DFT results

With DFT (r2SCAN), we obtain for β-NaFeO2-type CdGeN₂ a static permittivity of 11.4.